r²SCAN+rVV10 run on organosilicate glass (SiCOH) with two methyl groups to three Si (modelled as Si27C18O45H54), reaction Si-O + CH3OH → Si-OCH3 + H-O of one molecule with one Si-O bond, at one 1.62 Å bond picked as typical, with the attacked Si bonded to 4 O, and the leaving O to 2 Si at an angle of 145° to the bond, at the transition state (remark: the glass is a bond-switching model) finished: Bader charge of the attacked Si = 3.25 e, Bader charge of the leaving O = -1.53 e, Bader charge of the molecule's O = -1.32 e, Bader charge of the transferred H = 0.65 e
r²SCAN+rVV10 run on amorphous SiCN:H with a hydrogen content of 39 at.% (simulation cell Si36N22C28H54), reaction Si-C + NH3 → Si-NH2 + H-C of one molecule with one Si-C bond, product state for one representative 1.85 Å Si–C bond, attacked Si initially coordinated by 1 N and 3 C, leaving C by 1 H and 3 Si at 104°, 111° and 116° to that bond (remark: the glass is a bond-switching model; other bonds change too) finished: Bader charge of the attacked Si = 2.89 e, Bader charge of the leaving C = -1.34 e, Bader charge of the molecule's N = -1.64 e, Bader charge of the transferred H = -0.05 e